Simulation summary

A (11-20) slab of MgZrSe2 (#194) (9.3 Å film) was studied in SG4, where its calculated E_g equals 0.00 eV. A sheet of AgP2VS6 (P2/c) (1 layer) was studied in rVV10 (remark: not the ground state), where its ionisation energy equals 5.73 eV. HfZrTa2Se8 (#8) was studied in mBEEF, where its density of states within about 0.4 eV of the Fermi energy equals 0.389 states/eV per atom. Within PBEsol, a (110) slab of Mn2Fe3Pd3Ni2 (#99) (7.6 Å film) (remark: not the ground state) is found to have an avg. NN distance r_NN of 2.487 Å, a film thickness t from the outermost nuclear positions of 6.292 Å and a shortest interatomic distance of 2.341 Å.